{"formula": "bare (110) face of tungsten", "case": "reaction Hf(MeCp)2Me(OMe) → C14H19HfO* + H* (by C-H scission; Hf(MeCp)2Me(OMe) = methoxo(methyl)bis(methylcyclopentadienyl)hafnium) at a full inhibitor layer of acetylacetone (enol) (bound by Hacac → C5H7O2* + ½ H2; 2.7 per nm²), slab cell with a surface area of 1.48 nm²", "xc": "r2SCAN+rVV10", "remark": "not checked against measurements; an unconfirmed saddle", "TS energy relative to separated reactants [eV]": 1.00, "transition-state energy relative to the adsorbed state [eV]": 1.82, "inhibitor-induced shift in transition-state energy (inhibited minus uninhibited surface, each at its best site) [eV]": 3.94}
{"formula": "amorphous SiO2 with 4.1×10¹⁴ OH/cm²", "case": "reaction O-H* + Zr(NMe2)4 → O-Zr(NMe2)3* + HNMe2 (Zr(NMe2)4 = tetrakis(dimethylamido)zirconium) at a full inhibitor layer of bis(dimethylamino)dimethylsilane (bound by SiMe2(NMe2)2 + H* → SiC4H12N* + C2H7N; 2.1 per nm²), slab cell with a surface area of 1.45 nm²", "xc": "ωB97M-V//r2SCAN+rVV10", "remark": "not checked against measurements; one patch of a glass that a learned potential made; the slab has a lower form", "TS energy relative to separated reactants [eV]": -0.39, "transition-state energy relative to the adsorbed state [eV]": 0.42, "reaction energy from the separated reactants to the adsorbed products [eV]": -1.66, "ΔE_rxn (separated reactants → separated products) [eV]": -1.03}
{"formula": "bare (110) face of molybdenum", "case": "reaction MoCl5 → MoCl4* + Cl* at a full inhibitor layer of aniline (bound by aniline → C6H6N* + ½ H2; 2.6 per nm²), slab cell with a surface area of 1.54 nm²", "xc": "optB88-vdW//r2SCAN+rVV10", "remark": "not checked against measurements; from a constrained structure, not a true saddle; the inhibitors move aside, over an unknown barrier; the top may be a constrained point on the way into the layer", "TS energy relative to separated reactants [eV]": -0.13}
{"formula": "bare (0001) face of ruthenium", "case": "reaction Ru(PhEt)(Et-chd) → Ru(PhEt)* + Et-chd* (Ru(PhEt)(Et-chd) = (1-ethyl-1,4-cyclohexadiene)(ethylbenzene)ruthenium) at a full inhibitor layer of butanethiol (bound by BuSH → C4H9S* + ½ H2; 5.7 per nm²), less one molecule per cell,, slab cell with a surface area of 1.57 nm²", "xc": "optB88-vdW//r2SCAN+rVV10", "remark": "not checked against measurements; from a constrained structure, not a true saddle", "TS energy relative to separated reactants [eV]": 4.34, "transition-state energy relative to the adsorbed state [eV]": 5.40, "inhibitor-induced shift in transition-state energy (inhibited minus uninhibited surface, each at its best site) [eV]": 6.15}
{"formula": "a-Si3N4 surface bearing 4.3 NH2 groups and 4.3 NH groups per nm²", "case": "reaction N-H* + Hf(NMe2)4 → N-Hf(NMe2)3* + HNMe2 (Hf(NMe2)4 = tetrakis(dimethylamido)hafnium) at a full inhibitor layer of methanesulfonic acid (bound by MeSO3H + NH2* → CH3SO3* + NH3; 3.4 per nm²), less one molecule per cell,, slab cell with a surface area of 1.16 nm²", "xc": "optB88-vdW//r2SCAN+rVV10", "remark": "not checked against measurements; its edge-sharing tetrahedra may be unusually reactive; one patch of a glass that a learned potential made; the slab has a lower form", "TS energy relative to separated reactants [eV]": 0.19, "transition-state energy relative to the adsorbed state [eV]": 1.40, "inhibitor-induced shift in transition-state energy (inhibited minus uninhibited surface, each at its best site) [eV]": 1.13, "reaction energy from the separated reactants to the adsorbed products [eV]": -0.14, "ΔE_rxn (separated reactants → separated products) [eV]": -0.24}
{"formula": "amorphous Al2O3 with 7.2×10¹⁴ OH/cm²", "case": "reaction O-[C3H7Cl2Si]* + MoCl5 → O-MoCl4* + [C3H7Cl2Si]Cl at a full inhibitor layer of trichloro(propyl)silane (bound by Si(nPr)Cl3 + H* → SiC3H7Cl2* + HCl; 2.7 per nm²), less one molecule per cell,, slab cell with a surface area of 1.11 nm²", "xc": "optB88-vdW//r2SCAN+rVV10", "remark": "not checked against measurements; an unconfirmed saddle; one patch of a glass that a learned potential made; the slab has a lower form", "TS energy relative to separated reactants [eV]": 0.14, "transition-state energy relative to the adsorbed state [eV]": 1.58}
{"formula": "amorphous HfO2 with 6.7 OH per nm²", "case": "reaction O-H* + MoOF4 → O-MoOF3* + HF, 1.19 nm² cell", "xc": "optB88-vdW//r2SCAN+rVV10", "remark": "r2SCAN+rVV10 missed its lab check on barriers; one patch of a glass that a learned potential made; the products lie above the transition state; the saddle covers only part of the step", "TS energy relative to separated reactants [eV]": -1.36}
{"formula": "clean (100) surface of TiN", "case": "reaction [C6H4N3]* + Ru(EtCp)2 → EtCp* + [C6H4N3]Ru(EtCp)* (Ru(EtCp)2 = bis(ethylcyclopentadienyl)ruthenium) at a full inhibitor layer of benzotriazole (bound by benzotriazole → C6H4N3* + ½ H2; 5.0 per nm²), less one molecule per cell,, slab cell with a surface area of 1.78 nm²", "xc": "optB88-vdW//r2SCAN+rVV10", "remark": "not checked against measurements; from a constrained structure, not a true saddle", "TS energy relative to separated reactants [eV]": 8.58, "transition-state energy relative to the adsorbed state [eV]": 9.41}
{"formula": "bare Cu(111)", "case": "reaction HfCp(NMe2)3 → Hf(C5H5)(NMe2)2* + NMe2* (HfCp(NMe2)3 = (cyclopentadienyl)tris(dimethylamido)hafnium) at a full inhibitor layer of hexanethiol (bound by HexSH → C6H13S* + ½ H2; 6.1 per nm²), 1.48 nm² cell", "xc": "r2SCAN+rVV10", "remark": "not checked against measurements; a surface atom is drawn up, over an unknown barrier; from a constrained structure, not a true saddle; its electronic state is in doubt", "TS energy relative to separated reactants [eV]": 3.80, "transition-state energy relative to the adsorbed state [eV]": 4.30, "inhibitor-induced shift in transition-state energy (inhibited minus uninhibited surface, each at its best site) [eV]": 4.57}